Computed values

At the B2GP-PLYP-D3(BJ)//ωB97X-D3(BJ) level, gaseous Nb(OEt) (name: ethoxoniobium) (remark: the triplet is spin-contaminated, so the true gap may differ much) shows an electronic energy of the triplet relative to the quintet of 0.21 eV.

According to r²SCAN-D4//ωB97X-D3(BJ), dissociative electron ionization of gaseous GeH$_2$Br to a weakly bound GeH$_2$⁺ complex plus Br and 2e⁻ (remark: not checked against measurements) has a thermochemical threshold energy at 0 K of 11.64 eV.

At the r²SCAN with HSE06 band edges level, gallium on the yttrium site in bixbyite Y$_2$O$_3$ (at the 8a Wyckoff position with 6 O nearest neighbours, average distance 2.28 Å) (remark: the host's gap may be too narrow; the carriers probably lie mostly on the host's atoms) shows a transition level above valence band (0/-2) of 4.69 eV and a transition level below conduction band (0/-2) of 0.97 eV.

At the r²SCAN ΔSCF on r²SCAN+rVV10 geometries level, a C atom (in CO; bonded to O, and to 2 Ru and Al of the surface) of reacted Cr(CO)6 (split into C5CrO5 (on Al and Ru) and CO (on Al and Ru)) on pristine RuAl(110) (at a coverage of 1.00/nm²) (remark: not checked against measurements; other products may be lower) shows a core-level C 1s binding-energy shift (relative to C bonded to O and Cr in gaseous Cr(CO)6, after adding the adsorbate-free surface's work function) of -3.36 eV, an initial-state part of the C 1s shift (relative to C bonded to O and Cr in gaseous Cr(CO)6, after adding the adsorbate-free surface's work function) of -0.46 eV and a final-state (screening) part of the C 1s shift (relative to C bonded to O and Cr in gaseous Cr(CO)6, after adding the adsorbate-free surface's work function) of -2.90 eV.

At the r²SCAN+rVV10 level, interstitial O at the coincidence interface of Si-terminated CoSi2(111) with two sheets of graphene (one solute per 1.10 nm² of interface, 3:7 surface-cell match, rotation angle 10.9°, graphene under 0.1% and 0.1% in-plane strain) (remark: the same calculation in r2SCAN missed its lab check; an idealized interface, with no sites tried inside the graphene) shows a Rice-Wang change in the work of separation per solute atom (negative if embrittling) (solute on the graphene fracture surface) of 3.56 eV and a change in the work of separation per area (solute on the graphene fracture surface) of 0.52 J/m².

At the ωB97M-V//ωB97X-D3(BJ) level, the gas-phase dissociation Si(OMe)2(OiPr)⁺ → Si(OMe)2 + OiPr⁺ (rearranged) (remark: not checked against measurements) shows a dissociation energy at 0 K of 2.48 eV.

At the r²SCAN-D4/SMD//B3LYP-D4 level, H$_3$O⁺-assisted Si–N bond scission by HF in water at a corner SiF-NH unit of the silicon nitride cage cluster Si$_4$(NH)$_6$ with its remaining corners capped by H (3 additional explicit water molecules, 1 M preassociated etchant, associative pathway) (remark: this method missed its lab check; the change with temperature is unreliable; ωB97M-V's Si-N barriers are far below those from measured etch rates) shows a log10 of the Eyring rate per bond in s⁻¹ (80 °C, 1 mol/L of preassociated etchant) of 11.3.

According to HSE06 at r²SCAN's lattice, a carbon–vacancy defect pair (C$_{\mathrm{Al}}$–v$_{\mathrm{O}}$) in α-Al$_2$O$_3$ (space group R$\bar{3}$c, no. 167) (charge +3, C1 symmetry, local vibrational mode: the 2nd highest of 3) (remark: its lab check passed, but had no case like this) has a harmonic wavenumber of 1484 cm-1.

According to r²SCAN+rVV10, the reaction HCl(g) → Cl(surface) + 1/2 H2(g) on GaAs(110) surface carrying 8.9 adsorbed chlorine atoms per nm², with no adsorbates beforehand (simulation cell with a 1.35 nm² cross-section parallel to the surface) (remark: this method missed its lab check on metals; a rebuilt layer, which a real surface needn't reach) has a mean reaction energy (from zero up to this coverage) of -0.83 eV.

At the r²SCAN on PBEsol geometries level, amorphous solid Rh$_{80}$C$_{20}$ (melt-and-quench method) (remark: some light atoms bonded to each other; not fully relaxed; a learned potential made the glass) shows a rough share of the projected density of states at the Fermi level (on Rh) of 99 % and a rough share of the projected density of states at the Fermi level (on C) of 1 %.

At the r2SCAN level, an O atom (bonded to 1 In and 3 Zn at 1.90 to 2.39 Å) in a-InGaZnO$_4$ (cooling rate 3 K/ps) (pristine, quenched model 1) (remark: such values missed their lab check; a learned potential made the glass; the sign means little, as η is near 1) shows a quadrupole coupling C_Q of ¹⁷O of 3.39 MHz and a field-gradient asymmetry η of 0.99.

According to ωB97M-V//r²SCAN+rVV10, the reaction N-H* + TaCl5 → N-TaCl4* + HCl on non-crystalline Si$_3$N$_4$ with 4.3 surface NH$_2$ and 4.3 surface NH per square nanometer (cell footprint 1.16 nm²) (remark: r2SCAN+rVV10 missed its lab check on barriers; its edge-sharing tetrahedra may be unusually reactive; one patch of a glass that a learned potential made; the slab has a lower form) has a transition-state energy (relative to the separated reactants) of -1.01 eV.

According to r²SCAN on HSE06 geometries, Cu on Zn's site next to interstitial H in wurtzite ZnO (space group P63mc) (charge +1, spin 1/2, about Cs symmetry, nucleus: O with 1 Cu at 1.84 Å and 3 Zn at 1.98 to 2.02 Å, 1.84 Å from the atom with the most spin, mean of 2 alike) (remark: in a test radical the isotropic part was over 25% off the all-electron value) has an isotropic ¹⁷O hyperfine coupling a of -19.0 MHz and an axial ¹⁷O hyperfine coupling b (A∥ = a + 2b) of -16.7 MHz.

At the rev-vdW-DF2 level, *Ti(NH$_3$)F$_4$ → *Ti(NH$_2$)F$_4$ + *H on the N/Ti-terminated TiN(100) facet (remark: this method missed its lab check) shows an activation barrier from the adsorbed reactant of 1.42 eV.

According to r²SCAN+rVV10, a Pca2_1 HfO$_2$ (111) slab in vacuum (5 cation layers) (polar c axis, F⁻ adsorption on the positive face and F-for-O substitution on the negative face, 2 of each per 45 Å² surface cell) (remark: not checked against measurements) has an energy of the crystal that it was cut from relative to the bulk monoclinic (P21/c) phase of 44.8 meV per cation, a vacuum level at the polarization's positive face minus that at its negative face of 0.05 eV and a change in ionisation energy from the bare film (from the bulk band edge, mean of both faces) of -0.90 eV.

At the r2SCAN level, interstitial Cr at the 90° Shockley partial in Si (space group Fd-3m) (Burgers vector 1/6⟨112⟩, line along ⟨110⟩, glide plane (111), core structure: glide set, with the double-period reconstruction, one defect per 15.4 Å of line) (remark: not checked against measurements) shows a transition level above the bulk valence band (+1/0, in the bulk) of 0.71 eV.

According to r²SCAN+rVV10, a Pca2_1 Hf$_{0.5}$Zr$_{0.5}$O$_2$ (110) slab in vacuum (4 cation layers) (clean slab, c as the polar axis, Hf layers alternating with Zr layers) (remark: not checked against measurements) has a spacing between cation layers 1 and 2 (counted from the surface, mean of both faces) of 1.216 Å and a spacing between cation layers 2 and 3 (counted from the surface, mean of both faces) of 2.384 Å.

According to r²SCAN+rVV10, one HF molecule in a-SiC:H with 42 at.% H (modeled as Si$_{40}$C$_{44}$H$_{60}$) (most favorable site in one cell, center to nearest glass atom 2.38 Å before insertion, shortest contact after insertion 1.79 Å for H–C, no thermal motion) (remark: the glass is a bond-switching model) has a harmonic wavenumber of the guest with the glass held still (highest mode) of 3130 cm-1, a harmonic wavenumber of the guest with the glass held still (2nd highest mode) of 770 cm-1, a harmonic wavenumber of the guest with the glass held still (3rd highest mode) of 720 cm-1, a harmonic wavenumber of the guest with the glass held still (4th highest mode) of 210 cm-1, a harmonic wavenumber of the guest with the glass held still (5th highest mode) of 120 cm-1 and a harmonic wavenumber of the guest with the glass held still (6th highest mode) of 80 cm-1.

According to PBE0-D3(BJ)//ωB97X-D3(BJ), gaseous Fe(CO)2 (name: dicarbonyliron) (remark: not checked against measurements) has a vertical ionization energy of 6.55 eV.

According to ωB97M-V/SMD//B3LYP-D4 with no outer waters, the aqueous conversion of [Ni(C2H4NO2)(OH)(H2O)3] (octahedral, triplet, ligand bound by 1 amine N and 1 carboxyl O) to [Ni(C2H4NO2)(OH)(H2O)2] (square pyramidal, triplet, ligand bound by 1 amine N and 1 carboxyl O) (balanced by liquid water; ligand, in any protonation state: glycinate) (remark: not checked against measurements) has a standard Gibbs energy change at 25 °C of 5.9 kJ/mol.

According to LDA, a TiO$_2$/SnO$_2$ superlattice (rutile phase, (110) stacking) (3 and 1 cation planes in turn, stress-free, space group P1, the ideal rutile cell's axes a ≤ b) (remark: not checked against measurements; the rutile cell can't hold a distortion that may lower it) has a lattice constant a of 4.606 Å, a lattice constant b of 4.615 Å, a lattice constant c of 2.990 Å, a volume per formula unit of 31.78 Å³ and a largest deviation of a cell angle from 90° of 0.6 degrees.

According to ωB97M-V//ωB97X-D3(BJ), gaseous WO2Me2 (name: dimethyldioxotungsten) has a change in the cation's energy on relaxing from the neutral's geometry of -0.29 eV and a change in the anion's energy on relaxing from the neutral's geometry of -0.48 eV.

According to RPBE, boron hopping between interstitial positions in hcp Co (space group P6$_3$/mmc, no. 194) (path: the lowest for long-range travel within one plane) (remark: this method missed its lab check) has a lowest principal value of the saddle's elastic dipole less the ground state's orientation average (positive if it expands the crystal) of -4.1 eV, a middle principal value of the saddle's elastic dipole less the ground state's orientation average (positive if it expands the crystal) of 0.1 eV and a highest principal value of the saddle's elastic dipole less the ground state's orientation average (positive if it expands the crystal) of 9.4 eV.

At the PBEsol level, randomly placed N atoms on C sites in TiC (space group Fm-3m) (12.0 per 100 lattice sites, or 24% of the C sites) shows a shortest distance from N to the nearest N of 2.96 Å, a shortest distance from N to the nearest C of 2.98 Å, a shortest distance from N to the nearest Ti of 2.10 Å, a shortest distance from C to the nearest C of 2.99 Å, a shortest distance from C to the nearest Ti of 2.09 Å and a shortest distance from Ti to the nearest Ti of 3.00 Å.